Calculated properties

rev-vdW-DF2 run on SiH2Cl on Si-terminated NiSi2(111) with 1.7 preadsorbed PF3 per nm², 1.15 nm² surface supercell (remark: an adsorbed state may be short-lived) finished: shortest silicon-silicon bond from adsorbate to surface = 2.33 Å, intramolecular Si–H bond length of the adsorbed species = 1.50 Å, intramolecular Si–Cl bond length of the adsorbed species = 2.09 Å
PBEsol on rescaled r²SCAN geometries run on CoSi2 (space group Fm-3m, #225), bound B–vacancy pair, with the vacancy on the Si site,, B coordinated by 4 Co and 3 Si, vacancy formation energy included, B referenced to α-rhombohedral boron and removed Si to elemental Si (remark: not checked against measurements) finished: solution energy E_sol excluding zero-point energy = 1.93 eV
PW6B95-D3(BJ)//ωB97X-D3(BJ) run on entrance-channel complex of the gas-phase RhCl(CO)2 + CH3CH2OH → Rh(CH3CH2O)(CO)2 + HCl protolysis, in the singlet electronic state (remark: not checked against measurements) finished: 298 K enthalpy referenced to the isolated reactants = -116.8 kJ/mol
r²SCAN+rVV10 run on bare ruthenium (0001) substrate, band of the bend of CH bonded to two C and Ru (mixed with the C-C stretch of CH bonded to two C and Ru; the highest in wavenumber of 6 such; 2 modes per cell) at the reacting site before the step C5H5* + H* → CpH (earlier: CpH dissociates at a bond to H), 1.0 nm² supercell (remark: such values missed their lab check in r2SCAN+rVV10) finished: harmonic frequency ω of the band's lowest-frequency mode = 1364 cm⁻¹, position of the band's highest-lying mode in the harmonic approximation = 1382 cm⁻¹
HSE run on Al4Sb3As (space group P-43m, #215), N_{i} defect, alloy with an ordered atomic arrangement finished: nearest-neighbour N–Al distance, charge state +1 = 1.84 Å, nearest-neighbour N–Al distance, charge state 0 = 1.82 Å, nearest-neighbour N–Al distance, charge state -1 = 1.79 Å, nearest-neighbour N–Al distance, charge state -3 = 1.91 Å
optB88-vdW//rev-vdW-DF2 run on Ti(CH3)Cl2 adsorbate on the Si/Ti-terminated Ti5Si3(0001) facet (remark: the same calculation in rev-vdW-DF2 missed its lab check; the program warned about an electronic state) finished: ΔE_form (ref. Ti(s), CH4(g), HCl(g), H2(g)) = -4.98 eV
r²SCAN ΔSCF on HSE06 geometries run on HfO2/SiO2 on strained Si0.75Ge0.25(001) with the in-plane lattice constant of Si, Si atom (bonded to 1 H at 1.50 Å, 2 Si at 2.34 to 2.35 Å and 1 Ge at 2.40 Å; bonded to the added H; 1.5 Å into the Si0.75Ge0.25 from the Si0.75Ge0.25/SiO2 interface at the channel's upper face) at a Si vacancy with added 3 H (charge -1; 3.2 Å into the Si0.75Ge0.25 from the Si0.75Ge0.25/SiO2 interface at the channel's upper face) in a stack (remark: atoms' shifts narrowly missed their lab check; one small model of the interface; the alloy is an ordered stand-in; the frozen core made Si's shifts 12% too large in test molecules) finished: Si 2p binding energy minus its average over interior sites of the Si0.75Ge0.25 without the defect = -0.56 eV
r²SCAN+rVV10 run on hydroxylated α-Al2O3(0001) surface with 15.3 bridging OH groups per nm², gain peak (mostly the C-H stretch of CH bonded to two C) in the infrared difference spectrum (after less before, reacting groups only, field normal to the surface, 20 cm-1 line width) of the step O-H* + SiPh(OMe)3 → O-SiPh(OMe)2* + MeOH, 1.4 nm² supercell (remark: such values missed their lab check in r2SCAN+rVV10; the product may have lower forms) finished: harmonic vibrational frequency = 3169 cm⁻¹
r²SCAN ΔSCF on r²SCAN+rVV10 geometries run on amorphous Si3N4 with 4.3 F and 4.3 NH per nm², W atom (bonded to 6 F, and to N of the surface) of intact adsorbed WF6, coverage 0.86 per nm² (remark: its lab check passed, but had no case like this; one small patch, and a learned potential made the glass; the surface is metastable, as it has a lower form; its calibration, in a metal, may not carry over; at best metastable, as a reacted form is lower; less sure, as electrons probably drifted into a level that the hole pulls down; functionals disagree widely; less sure for a transition metal in a compound) finished: BE(W 4f7/2) relative to E_vac of the surface prior to adsorption (single-line experimental calibration) = 42.76 eV
HSE06 on r²SCAN+rVV10 geometries run on substrate-free Hf0.5Zr0.5O2 film 3 cation layers thick, cut parallel to the (101) plane of the tetragonal P42/nmc crystal, orientation referred to a 3.6 × 3.6 × 5.2 Å cell, alternate Hf and Zr planes, in-plane dimensions relaxed with areas kept as cut, clean slab (remark: not checked against measurements; the k-mesh can miss a band edge) finished: depth of the bulk conduction band minimum below the higher of the two surface vacuum levels = 2.33 eV, electron affinity measured from the bulk EC to the lower of the two surface vacuum levels = 2.30 eV
r²SCAN ΔSCF on r²SCAN+rVV10 geometries run on SiO2(101) (α-cristobalite, single SiOH: 4.9 nm⁻²), Sb atom (in C2H6NSb; bonded to N, and to O of the surface) of the adsorbed product of the step O-Sb(NMe2)2* + H → O-Sb(NMe2)* + HNMe2 (earlier: Sb(NMe2)3 binds at O-H and loses NMe2 as HNMe2), θ = 0.61 nm⁻² (remark: not checked against measurements; the product may have lower forms; about the mean of a spin-split line) finished: initial-state part of the Sb 3d5/2 shift (relative to Sb bonded to 3 N in gaseous Sb(NMe2)3) = 0.83 eV
r²SCAN-D4/SMD//B3LYP-D4 run on reaction HCl + Ti(OH)3(OTiF2(OH)) → TiF2Cl(OH) + Ti(OH)4 in aqueous solution, 1 mol dm⁻³ in pure water, undissociated forms, no explicit solvent (remark: checked against only a few measurements) finished: ΔG at 25 °C = -2.7 kJ/mol
ωB97X-D3(BJ) run on gaseous Ni(CH3CH2O)Cl finished: dipole moment μ = 3.14 D
r²SCAN run on 4H-SiC (space group P6_3mc, #186), nearest-neighbor P_{Si}–V_{C} pair, 4H polytype, charge +2, C3v symmetry, atom: the defect's P, with 3 C as neighbours finished: highest local vibrational mode (LVM) frequency with only this atom allowed to move = 467 cm⁻¹, middle principal Einstein frequency of the atom with the rest of the lattice held fixed = 464 cm⁻¹, lowest vibrational wavenumber from the single-atom partial Hessian (all other atoms frozen) = 351 cm⁻¹
PBE0-D3(BJ)/SMD//B3LYP-D4 run on breaking of the silicon-silicon bond in SiF3-SiH2OH (a molecular model of silicon) by the OH⁻ ion in water, 3 added explicit waters, c(etchant) = 1 mol/L, along the associative path (remark: this method missed its lab check) finished: ΔGPC relative to isolated reactants (T = 25 °C) = -173.9 kJ/mol
rev-vdW-DF2 run on CH3O adsorbed on Mo(321) precovered with 6.3 Br per nm², 1.11 nm² cell finished: minimum bond length from adsorbed-species oxygen to surface molybdenum = 2.05 Å, intramolecular C–H bond length of the adsorbed species = 1.10 Å, intramolecular C–O bond length of the adsorbed species = 1.43 Å
r²SCAN run on amorphous oxide of In and Ga in the atomic ratio 1:2, Ga atom (bonded to 4 O; 3.64 Å from the defect) at an O vacancy (charge 0; the missing O was bonded to 1 In and 2 Ga; nearest metals Ga at 1.2 Å, In at 2.2 Å, Ga at 2.6 Å, Ga at 2.8 Å and Ga at 3.5 Å) (remark: not checked against measurements; a learned potential made the glass; with the core hole its sign may differ) finished: initial-state Ga 1s binding energy relative to the average for gallium in the defect-free film = 0.17 eV, initial-state Ga 1s core-level binding energy shift relative to the same atom in the defect-free structure = 0.00 eV
LAK on r²SCAN geometries run on amorphous 1:3:2 indium-gallium-zinc oxide, Ga atom (bonded to 4 O at 1.84 to 1.91 Å), quenched sample no. 8, free of defects (remark: such values missed their lab check; a learned potential made the glass) finished: quadrupole interaction constant C_Q of the ⁷¹Ga nucleus = 18.2 MHz
LAK on r²SCAN geometries run on amorphous In-Zn oxide (In:Zn = 1:3), O atom (bonded to 3 Zn; to 4 Zn without the defect; 2.90 Å from the defect) at an O vacancy with one H 3.4 Å away (charge -1; as H on metal; the missing O was bonded to 4 Zn; the metals nearest to the vacant site are In at 1.8 Å, Zn at 1.9 Å, Zn at 1.9 Å, Zn at 2.7 Å and Zn at 3.1 Å) (remark: such values missed their lab check; a learned potential made the glass; it may ionize in a larger cell; metals trap two of the electrons, and in HSE06 such forms are almost never as stable as charge +1) finished: electric quadrupole coupling constant C_Q of the O-17 nucleus = 4.02 MHz
harmonic transition-state theory on r²SCAN+rVV10//rev-vdW-DF2 run on cleavage of adsorbed SiH2Cl2 to adsorbed SiH2Cl plus adsorbed Cl on Ru/Si-terminated CsCl-type RuSi(110) precovered to 6.2 CO per nm², 0.97 nm² surface supercell (remark: the same calculation in rev-vdW-DF2 missed its lab check on clean surfaces' barriers; the surface itself rearranges) finished: log10 of the reverse rate constant in s⁻¹ at 300 °C, per site at unit coverages = 3.8
optB88-vdW on rev-vdW-DF2 geometries run on adsorbate-free rutile-type GeO2(110), ordered monolayer of the phosphonic acid C4H11O3P (R-PO(OH)2 → RPO3H* + H*, R = butyl, H* on a surface anion), packing density 2.8 molecules/nm², 1 per supercell (remark: this kind of calculation missed its lab check; sensitive to the slab's thickness; such changes were mostly too negative) finished: work function change upon coating (vacuum level shift, no band bending) = -2.36 eV
GGA-PBEsol run on Hf0.75Zr0.25O2:Sc (Pca2₁, 12.5% cation-site substitution, 3.12% of O sites vacant for charge balance), stress-free boundary conditions, one quasirandom Hf21Zr7Sc4O62 simulation cell, whole-cell polarization switching that swaps polar and spacer layers (remark: the same calculation in r2SCAN+rVV10 missed its lab check; real films switch at far lower fields) finished: intrinsic coercive field from the maximum slope of the switching path, forward = 6.9 MV/cm, homogeneous-switching coercive field from the path's steepest slope, backward = 4.8 MV/cm
rev-vdW-DF2 run on Re3 cluster adsorbed on monolayer MoS2, minimum-energy configuration found, non-reacted with the surface (remark: the same calculation in r2SCAN+rVV10 missed its lab check; rests on an intact structure that is metastable against reacting with the surface) finished: E_f/atom, referenced to the bulk metal = 3.89 eV, average energy per atom needed to remove all atoms of the cluster from the surface to vacuum as free atoms = 4.19 eV
HSE run on zircon-type ZrSiO4, Al_{i} defect, chemical potentials referenced to the elemental phases (remark: a lower state may be missing; not checked against measurements) finished: defect formation enthalpy with the Fermi energy at midgap = -0.17 eV, ground-state defect charge for EF − EV = Eg/2 = 3 e, ΔEf(q = +3) with the Fermi energy at the VBM = -9.86 eV, ΔEf(q = +1) with the Fermi energy at the VBM = -0.23 eV, ΔEf(q = 0) with the Fermi energy at the VBM = 5.26 eV
LAK on r²SCAN geometries run on amorphous oxide of Ga and Zn in the atomic ratio 1:1, Zn atom (bonded to 4 O; 2.95 Å from the defect) at an O vacancy (charge +2; the missing O was bonded to 2 Ga and 1 Zn; nearest metals Zn at 2.5 Å, Ga at 2.9 Å, Ga at 2.9 Å, Zn at 2.9 Å and Ga at 3.1 Å) (remark: such values missed their lab check; a learned potential made the glass; includes a lasting rearrangement of the glass; the sign means little, as η is near 1) finished: ⁶⁷Zn NQCC (C_Q) = 24.4 MHz
r²SCAN-D4/SMD//B3LYP-D4 with 12 explicit outer waters run on the aqueous equilibrium [Y(C2H7O7P2)(H2O)6]²⁺ ⇌ [Y(C2H6O7P2)(H2O)6]⁺ + H⁺, ligand, in any protonation state: 1-hydroxyethane-1,1-diphosphonate (remark: the same calculation in ωB97M-V/SMD missed its lab check; the method's mean absolute error on like measurements is 2.6 log units) finished: pKa (25 °C) = -3.4
r²SCAN run on wurtzite ZnS doped with 4.17% Cd on the cation sites, fully relaxed, single Zn46Cd2S48 SQS (remark: not checked against measurements) finished: lattice constant a = 3.821 Å, cell parameter c = 6.270 Å
RPBE//rev-vdW-DF2 run on CH2N(CH2)CH2 on Pt(111) (remark: the same calculation in rev-vdW-DF2 missed its lab check) finished: formation energy E_f with respect to gaseous CH4, NH3 and H2 = 3.74 eV
HSE run on ZnGaInO4 (space group P2/m, #10), nearest-neighbor Mg_{Zn}–W_{In} pair, Ga and Zn ordered in rows, charge +1, spin 1, on the In site with 6 O at a mean 2.19 Å, about C1 symmetry, nucleus: W with 6 O at 2.02 to 2.12 Å, part of the defect and with the most spin (remark: transition-metal guests' couplings missed their lab check; sensitive to the k-mesh; much of the isotropic part may be the PAW potential's error; the PAW potential made test molecules' isotropic parts too large; rough, as it's sensitive to the k-mesh; the orbital term is left out, and may be large; the isotropic part lacks core polarization; in a test radical the isotropic part was over 25% off the all-electron value) finished: principal ¹⁸³W hyperfine coupling constant (smallest in magnitude) = -78.3 MHz, principal ¹⁸³W hyperfine coupling constant (second largest in magnitude) = -126 MHz, largest-magnitude principal value of the ¹⁸³W hyperfine tensor = -131 MHz
RPBE//rev-vdW-DF2 run on reaction Ti(cyclo[CCHCHCHCH])(CH3)2(Cp)* → Ti(CH3)2(Cp)* + cyclo[CCHCHCHCH]* on Si/Ti-terminated C54-TiSi2(131) (axes a < b < c) (remark: an adsorbate's ring lies on the surface, and has nearly left its metal) finished: activation energy from the adsorbed reactant = 1.02 eV
harmonic transition-state theory on r²SCAN+rVV10//rev-vdW-DF2 run on reaction Ni(iPr-dad)2* → Ni(iPr-dad)* + iPr-dad* on Ni/Si-terminated NiSi(111) precovered with 0.6 iPr-dad per nm², 1.54 nm² cell, iPr-dad: 1,4-diisopropyl-1,4-diazabutadiene (remark: the same calculation in rev-vdW-DF2 missed its lab check on clean surfaces' barriers; the layer rearranges into a higher form than its reference, and a lower one may exist; any barrier to entering the layer is left out; DFT didn't follow the whole path; may be too fast, as any rise to the separated fragments isn't counted) finished: log10 of the probability of reaction per impinging gas molecule at 300 °C, provided the layer does not block it = -0.7
CCSD(T)//ωB97X-D3(BJ) run on gas-phase electron-impact cleavage of Sn(OH)(Me-amd) into Sn(OH)⁺ plus neutral dimethylacetamidinate with 2 e⁻ in the final state, Me-amd: N,N'-dimethylacetamidinato (remark: not checked against measurements) finished: thermodynamic energy threshold E_thr at 0 K = 10.30 eV